Simulation summary

compound & symmetry & system & method & calculated smallest direct gap [eV] \\
\hline
CsAgO & Cmcm & - & PBE0@PBE & 3.364 \\
TiSiO4 (titanium orthosilicate) & Pmc2_1 & - & r2SCAN & 4.030 \\
ordered W0.75Mo0.25O3 & Pmm2 & (001)-plane biaxial strain: +1.6% & PBE & 0.256 \\
NaAuClBr & R3m & - & r2SCAN & 0.288 \\